| Crystal | Case | Method | Remark | Result |
|---|---|---|---|---|
| isolated slab with 8 metal-atom layers built from bulk antipolar Pbca Hf₀.₅Zr₀.₅O₂ in the (010) orientation | clean slab, Hf and Zr on alternating planes, indexed to a 10.0 × 5.2 × 5.1 Å bulk cell | r2SCAN+rVV10 | not checked against measurements; the k-mesh can miss a band edge | ionization potential (IP) at the face with the higher vacuum level 8.31 eV; surface ionization potential on the side where the vacuum level lies lower 7.34 eV; depth of the conduction band minimum below the higher of the two surface vacuum levels 4.87 eV; electron affinity (EA) on the lower-vacuum-level side 3.89 eV; theoretical band-gap energy (counting any surface states) 3.44 eV |
| free-standing (110) film of 12 cation layers cut from zinc blende (F-43m) AlN | bare slab, Miller indices for a 4.4 × 4.4 × 4.4 Å cell | one-shot HSE06 on r2SCAN+rVV10 orbitals and geometries | this method missed its lab check; the k-mesh can miss a band edge | ionisation potential from the bulk valence band maximum averaged over the two faces 7.01 eV |